Calculated properties

Crystal  Space group  System  Theory  Bulk modulus B [GPa]  experimental value
ε-ZrH2  I4/mmm, no. 139  at p = 5 GPa  PET-OMAD-S (machine-learned potential)  158  ZrH2 (I4/mmm) at ambient pressure: bulk modulus 125 GPa
In2GaAlSb4  P-42m  -  PBEsol  46  -